* tetragonal Ag2 Ge1 Ni1 Se4 in I-4, #82, FM ordering: HISS net magnetization 0.25 μB/atom
* orthorhombic Mn2 N1 in Pnnm, #58, (001) plane strained biaxially by +2%: optB86b-vdW+SOC net magnetization 1.44 μB/atom